r2SCAN+rVV10 gives K4SnBr6 in R-3c a mh* (ab plane) of 3.3 m_0 and a hole effective mass along the c axis of 2.0 m_0.

r2SCAN gives K3HgF7 in Cm, no. 8 an effective mass of holes at 15° to the a-axis of 9.9 m_0 and a mh* (∥ b) of 9.9 m_0.

r2SCAN+U predicts that K2NiP2O6 in R-3m, no. 166 has a mh* (ab plane) of 9.3 m_0 and a hole effective mass along the c axis of 0.96 m_0.

r2SCAN predicts that CsTaN2 in I-42d has a mh* (ab plane) of 0.69 m_0 and a hole effective mass along the c axis of 0.96 m_0.

r2SCAN+rVV10 predicts that YSbTe in Pnma has a mh* (∥ b) of 0.24 m_0, an effective hole mass parallel to a of 0.26 m_0 and a hole effective mass along the c axis of 1.8 m_0.

r2SCAN gives LaLuO3 in R-3, no. 148 a mh* (ab plane) of 1.6 m_0 and a hole effective mass along the c axis of 4.6 m_0.

r2SCAN+rVV10 gives C19H13ClO in Pc, no. 7 a hole effective mass along the c axis of 3.3 m_0 and a mh* (∥ b) of 4.7 m_0.

r2SCAN gives Ba2PaAmO6 in R-3m, no. 166 a mh* (ab plane) of 12 m_0.

r2SCAN predicts that RbSnPO4 in P2_1/m, no. 11 has an effective hole mass parallel to a of 1.6 m_0 and a mh* (∥ b) of 5.3 m_0.

r2SCAN+rVV10 gives C7H5FO2 in P2_1/c, no. 14 a mh* (∥ b) of 2.1 m_0 and an effective mass of holes at 2° to the a-axis of 10 m_0.

r2SCAN+U+rVV10 predicts that TlCdVCl6 in C2/c has a hole effective mass at 3° from [10−1] of 2.7 m_0, a mh* (∥ b) of 10 m_0 and a hole mass 23° off the bc-plane normal of 21 m_0.

r2SCAN predicts that Li2AcBS4 in I-42m, no. 121 has a mh* (ab plane) of 0.76 m_0 and a hole effective mass along the c axis of 1.1 m_0.